{"compound": "low-density a-InGaZnO4 model with ρ = 5.53 g·cm⁻³", "system": "H atom (of a hydroxyl; nearest O at 0.981 and 1.83 Å; its O has Zn at 1.93 Å (which has 4 O), Ga at 1.96 Å (5 O)) at interstitial H (charge -1; as a hydroxyl; nearest metals Ga at 2.4 Å, Zn at 2.5 Å, Zn at 2.5 Å, Zn at 2.9 Å and Ga at 3.1 Å)", "method": "HSE06 on r2SCAN geometries", "remark": "such values missed their lab check, which had only other elements; a learned potential made the glass; it may ionize in a larger cell; metals trap two of the electrons, and in HSE06 such forms are almost never as stable as charge +1; includes a lasting rearrangement of the glass", "²H quadrupolar coupling constant (C_Q) [MHz]": 0.239, "quadrupole asymmetry parameter η": 0.06}
{"compound": "amorphous 4:2:3 indium-gallium-zinc oxide", "system": "H atom (neighbours Zn at 1.65 Å (which has 3 O), Ga at 1.85 Å (3 O); nearest O at 2.50 and 2.54 Å) at an O vacancy holding one H (charge -1; as H on metal; the missing O was bonded to 1 In, 1 Ga and 1 Zn; nearest metals Ga at 1.4 Å, In at 1.8 Å, Zn at 2.2 Å, In at 3.2 Å and Zn at 3.3 Å)", "method": "HSE06 on r2SCAN geometries", "remark": "such values missed their lab check, which had only other elements; a learned potential made the glass; it may ionize in a larger cell; metals trap two of the electrons, and in HSE06 such forms are almost never as stable as charge +1", "²H quadrupolar coupling constant (C_Q) [MHz]": 0.055, "quadrupole asymmetry parameter η": 0.57}